{"formula": "In2S3", "sg": "R-3c", "xc": "AMSET without the carriers' screening of phonons (r²SCAN's bands fitted to HSE06's, with spin-orbit coupling)", "share of polar phonons in the pure crystal's scattering of electrons at 300 K [%]": 98, "ratio of the best axis's peak power factor with electrons at 300 K by AMSET to the worst axis's at that doping": 1.0, "peak power factor with electrons at 300 K by AMSET along the best axis [μW/(cm K²)]": 2.2, "conductivity with 10¹⁹ electrons per cm³ at 300 K by AMSET [S/cm]": 420, "mobility with 10¹⁹ electrons per cm³ at 300 K by AMSET [cm²/(V s)]": 262}
{"formula": "Cu3 P1 S1 Se3", "sg": "Cm", "xc": "AMSET without the carriers' screening of phonons (r²SCAN's bands fitted to HSE06's, with spin-orbit coupling)", "share of polar phonons in the pure crystal's scattering of electrons at 300 K [%]": 83, "ratio of the best axis's peak power factor with electrons at 300 K by AMSET to the worst axis's at that doping": 1.9, "peak power factor with electrons at 300 K by AMSET along the best axis [μW/(cm K²)]": 20.9, "conductivity with 10¹⁹ electrons per cm³ at 300 K by AMSET [S/cm]": 209, "mobility with 10¹⁹ electrons per cm³ at 300 K by AMSET [cm²/(V s)]": 130}